First-principles data

crystal & system & theory & remark & TS bond length of the reacting H–F pair [Å] & TS bond length of the reacting Mo–O pair [Å] & TS bond length of the reacting O–H pair [Å] & TS bond length of the reacting Mo–F pair [Å] \\
\hline
OH-terminated amorphous Al₂O₃ (7.2 OH nm⁻²) & reaction O-H* + MoOF4 → O-MoOF3* + HF at a full inhibitor layer of acetic acid (bound by AcOH + OH* → C2H3O2* + H2O; 5.4 per nm²), less one molecule per cell,, 1.11 nm² cell & r2SCAN+rVV10 & one patch of a glass that a learned potential made; the reference layer relaxed to a lower form; the slab has a lower form & 1.10 & 2.08 & 1.27 & 2.22 \\